Calculations on gallium monoxide (GaO) in Pbca, No. 61 (spin-restricted) with r²SCAN+U yield a V/N of 14.3 Å3/atom.
With r²SCAN+U+rVV10, we obtain for CoSbF6 in R3 a V/N of 14.3 Å3/atom.
Calculations on Tl2Co8La3 in P-3m1, No. 164 with r2SCAN meta-GGA yield a V/N of 19.4 Å3/atom.
Calculations on TiPb2O5 in Pc, No. 7 with r²SCAN+rVV10 yield a V/N of 12.8 Å3/atom.